{"compound": "amorphous InGaZnO4 (cooled at 270 K/ps)", "system": "O atom (bonded to 1 In and 2 Ga; 3.95 Å from the defect) at an O vacancy (charge 0; the missing O was bonded to 1 In and 2 Zn; nearest metals Zn at 1.7 Å, Zn at 1.7 Å, In at 2.5 Å, Ga at 3.6 Å and Zn at 3.6 Å)", "method": "r²SCAN", "remark": "such values missed their lab check; a learned potential made the glass", "¹⁷O quadrupole coupling C_Q (eQV_zz/h) [MHz]": 3.79, "electric field gradient asymmetry parameter": 0.60}
{"compound": "amorphous InGaZnO_x (In/Ga/Zn molar ratio 10/1/1)", "system": "O atom (bonded to 3 In and 1 Zn at 2.04 to 2.24 Å), defect-free, melt-quenched sample 4", "method": "HSE06 on r²SCAN geometries", "remark": "such values missed their lab check; a learned potential made the glass; the sign means little, as η is near 1", "¹⁷O quadrupole coupling C_Q (eQV_zz/h) [MHz]": 1.98}
{"compound": "amorphous InGaZnO_x (In/Ga/Zn molar ratio 4/1/1)", "system": "O atom (bonded to 2 In, 1 Ga and 1 Zn; 2.80 Å from the defect) at an O vacancy (charge +2; the missing O was bonded to 3 In and 1 Zn; nearest metals Zn at 2.1 Å, In at 2.4 Å, In at 2.7 Å, In at 2.8 Å and Ga at 3.2 Å)", "method": "LAK on r²SCAN geometries", "remark": "such values missed their lab check; a learned potential made the glass; includes a lasting rearrangement of the glass; the sign means little, as η is near 1", "¹⁷O quadrupole coupling C_Q (eQV_zz/h) [MHz]": 2.05}
{"compound": "amorphous InGaZnO_x (In/Ga/Zn molar ratio 1/1/2)", "system": "O atom (bonded to 1 In, 1 Ga and 2 Zn; 3.98 Å from the defect) at interstitial H (charge -1; as a hydroxyl; nearest metals Zn at 2.4 Å, Zn at 2.5 Å, Zn at 2.6 Å, In at 2.8 Å and Zn at 3.1 Å)", "method": "HSE06 on r²SCAN geometries", "remark": "such values missed their lab check; a learned potential made the glass; it may ionize in a larger cell; metals trap two of the electrons, and in HSE06 such forms are almost never as stable as charge +1", "¹⁷O quadrupole coupling C_Q (eQV_zz/h) [MHz]": 1.62}
{"compound": "amorphous In-Ga oxide (In:Ga = 3:1)", "system": "O atom (bonded to 2 In and 1 Ga; 3.97 Å from the defect) at interstitial H (charge -1; as a hydroxyl; nearest metals In at 2.7 Å, In at 2.7 Å, In at 2.7 Å, In at 2.8 Å and In at 2.9 Å)", "method": "HSE06 on r²SCAN geometries", "remark": "such values missed their lab check; a learned potential made the glass; it may ionize in a larger cell; metals trap two of the electrons, and in HSE06 such forms are almost never as stable as charge +1", "¹⁷O quadrupole coupling C_Q (eQV_zz/h) [MHz]": 6.05}
{"compound": "amorphous indium-gallium oxide (1:1 In:Ga)", "system": "O atom (bonded to 3 In and 1 Ga; to 2 In and 1 Ga without the defect; 3.63 Å from the defect) at interstitial H (charge -1; as a hydroxyl; nearest metals Ga at 2.5 Å, Ga at 2.5 Å, Ga at 2.5 Å, In at 2.5 Å and Ga at 3.1 Å)", "method": "LAK on r²SCAN geometries", "remark": "such values missed their lab check; a learned potential made the glass; metals trap two of the electrons, and in HSE06 such forms are almost never as stable as charge +1; includes a lasting rearrangement of the glass", "¹⁷O quadrupole coupling C_Q (eQV_zz/h) [MHz]": 4.32}
{"compound": "amorphous gallium-zinc oxide (1:2 Ga:Zn)", "system": "O atom (bonded to 1 Ga and 3 Zn; 3.05 Å from the defect) at interstitial H (charge +1; as a hydroxyl; nearest metals Zn at 2.3 Å, Ga at 2.4 Å, Ga at 2.8 Å, Zn at 3.0 Å and Zn at 3.1 Å)", "method": "r²SCAN", "remark": "such values missed their lab check; a learned potential made the glass; includes a lasting rearrangement of the glass", "¹⁷O quadrupole coupling C_Q (eQV_zz/h) [MHz]": -3.06, "electric field gradient asymmetry parameter": 0.69}
{"compound": "amorphous In-Ga-Zn oxide (In:Ga:Zn = 2:2:1)", "system": "O atom (bonded to 2 In and 1 Ga at 1.81 to 2.17 Å), defect-free, quenched sample 3", "method": "LAK on r²SCAN geometries", "remark": "such values missed their lab check; a learned potential made the glass", "¹⁷O quadrupole coupling C_Q (eQV_zz/h) [MHz]": 3.90}
{"compound": "amorphous InGaZnO_x (In/Ga/Zn molar ratio 2/1/2)", "system": "O atom (bonded to 1 In, 1 Ga and 2 Zn at 1.85 to 2.19 Å), defect-free, melt-quenched sample 4", "method": "r²SCAN", "remark": "such values missed their lab check; a learned potential made the glass", "¹⁷O quadrupole coupling C_Q (eQV_zz/h) [MHz]": 2.71, "electric field gradient asymmetry parameter": 0.86}
{"compound": "amorphous In-Ga-Zn oxide (In:Ga:Zn = 2:1:1)", "system": "O atom (bonded to 1 In, 2 Ga and 1 Zn; 3.55 Å from the defect) at interstitial H (charge -1; as a hydroxyl; nearest metals In at 2.5 Å, Zn at 2.6 Å, Ga at 2.6 Å, In at 2.6 Å and In at 3.0 Å)", "method": "LAK on r²SCAN geometries", "remark": "such values missed their lab check; a learned potential made the glass; it may ionize in a larger cell; metals trap two of the electrons, and in HSE06 such forms are almost never as stable as charge +1; includes a lasting rearrangement of the glass", "¹⁷O quadrupole coupling C_Q (eQV_zz/h) [MHz]": 3.14}
{"compound": "Ga2O3 in the amorphous phase", "system": "O atom (bonded to 4 Ga; 2.64 Å from the defect) at an O vacancy holding one H (charge +1; as H on metal; the missing O was bonded to 3 Ga; nearest metals Ga at 1.9 Å, Ga at 2.2 Å, Ga at 2.3 Å, Ga at 3.3 Å and Ga at 3.7 Å)", "method": "r²SCAN", "remark": "such values missed their lab check; a learned potential made the glass", "¹⁷O quadrupole coupling C_Q (eQV_zz/h) [MHz]": -3.29, "electric field gradient asymmetry parameter": 0.84}
{"compound": "amorphous indium-zinc oxide (1:1 In:Zn)", "system": "O atom (bonded to 3 In and 1 Zn; 3.86 Å from the defect) at interstitial H (charge -1; as a hydroxyl; nearest metals Zn at 2.4 Å, Zn at 2.6 Å, Zn at 2.7 Å, Zn at 2.7 Å and Zn at 2.9 Å)", "method": "HSE06 on r²SCAN geometries", "remark": "such values missed their lab check; a learned potential made the glass; it may ionize in a larger cell; metals trap two of the electrons, and in HSE06 such forms are almost never as stable as charge +1; includes a lasting rearrangement of the glass", "¹⁷O quadrupole coupling C_Q (eQV_zz/h) [MHz]": -2.35}
{"compound": "amorphous InGaZnO_x (In/Ga/Zn molar ratio 1/3/6)", "system": "O atom (bonded to 3 Ga; 3.11 Å from the defect) at an O vacancy (charge +2; the missing O was bonded to 1 Ga and 2 Zn; nearest metals Zn at 1.9 Å, Ga at 2.4 Å, Zn at 2.5 Å, Ga at 2.8 Å and Zn at 3.6 Å)", "method": "LAK on r²SCAN geometries", "remark": "such values missed their lab check; a learned potential made the glass", "¹⁷O quadrupole coupling C_Q (eQV_zz/h) [MHz]": 5.02}
{"compound": "amorphous gallium-zinc oxide (2:1 Ga:Zn)", "system": "O atom (bonded to 2 Ga and 1 Zn; 2.76 Å from the defect) (the lower in coupling of 2 such) at an O vacancy (charge 0; the missing O was bonded to 2 Ga and 2 Zn; nearest metals Ga at 1.4 Å, Ga at 1.6 Å, Zn at 2.1 Å, Zn at 2.6 Å and Ga at 3.4 Å)", "method": "r²SCAN", "remark": "such values missed their lab check; a learned potential made the glass", "¹⁷O quadrupole coupling C_Q (eQV_zz/h) [MHz]": 5.90, "electric field gradient asymmetry parameter": 0.39}
{"compound": "amorphous InGaZnO_x (In/Ga/Zn molar ratio 4/2/3)", "system": "O atom (bonded to 2 In and 2 Zn; 3.28 Å from the defect) at an O vacancy (charge +2; the missing O was bonded to 1 Ga and 2 Zn; nearest metals Zn at 2.0 Å, Ga at 2.1 Å, Zn at 2.3 Å, In at 3.5 Å and Ga at 3.6 Å)", "method": "HSE06 on r²SCAN geometries", "remark": "such values missed their lab check; a learned potential made the glass", "¹⁷O quadrupole coupling C_Q (eQV_zz/h) [MHz]": -2.07}
{"compound": "amorphous InGaZnO_x (In/Ga/Zn molar ratio 1/4/1)", "system": "O atom (bonded to 3 Ga; 3.97 Å from the defect) at interstitial H (charge +1; as a hydroxyl; nearest metals Ga at 2.3 Å, Zn at 2.5 Å, Ga at 2.5 Å, Ga at 2.5 Å and Zn at 2.8 Å)", "method": "r²SCAN", "remark": "such values missed their lab check; a learned potential made the glass", "¹⁷O quadrupole coupling C_Q (eQV_zz/h) [MHz]": -4.02, "electric field gradient asymmetry parameter": 0.89}